Calculated properties

PET-OMat-S+D3(BJ) (machine-learned potential) run on Ga4Te3Se (Pm) finished: volume = 28.5 Å³ per atom
BEEF-vdW run on InGaSTe (P-3m1), (0001) in-plane biaxial strain of -1.5% finished: lowest optical phonon at the zone centre (negative if imaginary) = 18.86 cm⁻¹
LAK run on AuCuAl2O4 (P-6m2) finished: hole mass (harmonic mean over directions) = 0.618 m_e
HISS+SOC run on Li2Au2SnPbO4 (C2) finished: volume = 15.8 Å³ per atom
r²SCAN run on Fr5HBr4 (I4/m) finished: mean electron mass = 0.57 electron masses
PBEsol run on ilmenite-type LiNbO3 (R-3), (11-20) in-plane biaxial strain of +2% finished: lowest optical phonon at the zone centre (negative if imaginary) = 132.0 cm⁻¹
r²SCAN run on Na2HfI6 (R-3) (remark: doubtful: it includes the strain energy of another functional's geometry) finished: energy of formation = -1.41 eV per atom
PBEsol run on Na4Be4AsP3 (I4mm), under an applied pressure of 3 GPa (remark: without LO-TO splitting) finished: top optical phonon = 599 cm⁻¹